First-principles data

- hexagonal Mn2Ni3Si in P6_3/mmc: r²SCAN density of states within about 0.4 eV of the Fermi level 0.466 states/eV per atom, spin polarisation near the Fermi level -9.86 %, largest spin moment on one atom 3.942 μB
- tetragonal Cu2AgIn2Sn in P-4m2: r²SCAN density of states within about 0.4 eV of the Fermi level 0.330 states/eV per atom
- rhombohedral Ba4LaRu3O12 in R-3m: r2SCAN+rVV10 (remark: not the ground state) density of states within about 0.4 eV of the Fermi level 0.257 states/eV per atom, spin polarisation near the Fermi level -89.85 %, largest spin moment on one atom 1.163 μB
- tetragonal RhPt3 in I4/mmm, Au_Rh defect, 1 of 8 replaced: r2SCAN+rVV10 density of states within about 0.4 eV of the Fermi level 1.510 states/eV per atom
- Ti3Ni4 in R-3, Pt substituting for Ti, 1 in 12: r²SCAN density of states within about 0.4 eV of the Fermi level 0.752 states/eV per atom
- trigonal Sc3Co2Zn3 in P31m: GGA-PBEsol density of states within about 0.4 eV of the Fermi level 0.794 states/eV per atom
- orthorhombic Ag3ClF5 in Imm2: SCAN+rVV10 density of states within about 0.4 eV of the Fermi level 0.617 states/eV per atom
- cubic TaMn4Rh in F-43m, Ti_Mn defect, 1 of 16 replaced: MS2 (remark: doubtful: the average over energy may be far from the value at the Fermi level itself, and can even change the other way) density of states within about 0.4 eV of the Fermi level 1.117 states/eV per atom
- cubic Li2NiIn in F-43m: LDA density of states within about 0.4 eV of the Fermi level 0.433 states/eV per atom
- RuNi in P3m1, Cu substituting for Ni (site 3 of 4), 25% Cu: GGA-PBEsol density of states within about 0.4 eV of the Fermi level 1.184 states/eV per atom
- trigonal TaSn3S8 in P-3m1: SG4 density of states within about 0.4 eV of the Fermi level 0.187 states/eV per atom
- HfMoFe4 in F-43m, neutral Mo vacancy, 24-atom cell: r²SCAN density of states within about 0.4 eV of the Fermi level 0.875 states/eV per atom, spin polarisation near the Fermi level 18.57 %, net spin moment of the cell 33.06 μB, largest spin moment on one atom 2.550 μB
- Ba2MgAu4Si3 in P-4m2: HSE density of states within about 0.4 eV of the Fermi level 0.334 states/eV per atom
- orthorhombic CsUAuTe3 in Cmcm: TM density of states within about 0.4 eV of the Fermi level 0.495 states/eV per atom, spin polarisation near the Fermi level 96.98 %, largest spin moment on one atom 2.173 μB
- tetragonal VCu2Ni in I-4m2: GGA-PBEsol (remark: doubtful: it relaxed to a cell whose proportions differ from the given one's by over 8%) density of states within about 0.4 eV of the Fermi level 0.991 states/eV per atom, spin polarisation near the Fermi level 12.81 %, largest spin moment on one atom 0.719 μB, energy of mixing from VNi3 and VCu3 in the I4/mmm structure 32.60 meV/atom
- monoclinic Sc4BiTe2Se in P2/m, I_Se defect, 1 of 4 replaced: rMS-RPBEl density of states within about 0.4 eV of the Fermi level 0.550 states/eV per atom
- tetragonal TiCuAl4 in I4/mmm, W_Ti defect, 1 of 4 replaced: WC density of states within about 0.4 eV of the Fermi level 0.605 states/eV per atom
- tetragonal La5CoSn in P4/mmm, Co_Sn[0] defect, 28-atom supercell: GGA-PBEsol density of states within about 0.4 eV of the Fermi level 1.300 states/eV per atom
- orthorhombic Ba2Rh3PdSb4 in C222, Ge_Sb defect (site 2 of 3), 1 of 12 replaced: HSE density of states within about 0.4 eV of the Fermi level 0.468 states/eV per atom
- tetragonal Y2RuNi in P4/mmm, La_Y defect, 1 of 16 replaced: HSE density of states within about 0.4 eV of the Fermi level 0.341 states/eV per atom
- 6R-tantalum diselenide, Na_Ta defect (site 1 of 2), 1 of 8 replaced: r2SCAN+rVV10 (remark: doubtful: the cells may differ in a second way, such as a distortion that only some of them made, so their differences needn't come from the stated change) density of states within about 0.4 eV of the Fermi level 0.468 states/eV per atom
- orthorhombic Li3CdTi4Al4Ga4 in Fmm2: r²SCAN density of states within about 0.4 eV of the Fermi level 0.372 states/eV per atom, energy of mixing from CdTiAlGa and LiTiAlGa in the Pmm2 structure 9.104 meV/atom
- triclinic Mo2CoAl9 in P1, Al_Mo[0] defect (next to 9 Al and 3 Co), 36-atom supercell: GGA-PBEsol density of states within about 0.4 eV of the Fermi level 0.431 states/eV per atom, spin polarisation near the Fermi level -4.03 %, net spin moment of the cell 0.903 μB, largest spin moment on one atom 0.217 μB
- tetragonal Ta4MoCr in P4/mmm, Ta_Mo[0] defect, 24-atom supercell: GGA-PBEsol density of states within about 0.4 eV of the Fermi level 1.074 states/eV per atom
- 4H-elemental silver: TM density of states within about 0.4 eV of the Fermi level 0.284 states/eV per atom
- cubic Ni7Al in Fm-3m: r²SCAN density of states within about 0.4 eV of the Fermi level 0.970 states/eV per atom, spin polarisation near the Fermi level -61.41 %, largest spin moment on one atom 0.826 μB
- tetragonal LaIrCoP2 in I-4m2: TASK density of states within about 0.4 eV of the Fermi level 0.603 states/eV per atom
- orthorhombic SrLaPd2As2 in Imm2: r2SCAN+SOC density of states within about 0.4 eV of the Fermi level 0.326 states/eV per atom
- Gd2BiO2 in I4/mmm, Ta substituting for Gd, 10% Ta: GGA-PBEsol density of states within about 0.4 eV of the Fermi level 0.538 states/eV per atom, spin polarisation near the Fermi level -61.73 %, net spin moment of the cell 62.41 μB, largest spin moment on one atom 6.822 μB
- L10 NbIr, Al_Nb defect, 6.25% Al substitution: LDA density of states within about 0.4 eV of the Fermi level 0.806 states/eV per atom
- In9Sn2Bi in P4/mmm, neutral Sn-on-In antisite (site 1 of 4), 24-atom cell: HSE density of states within about 0.4 eV of the Fermi level 0.451 states/eV per atom
- cubic La6In2CO in Fm-3m, Si_C defect, 1 of 4 replaced: mBEEF density of states within about 0.4 eV of the Fermi level 0.560 states/eV per atom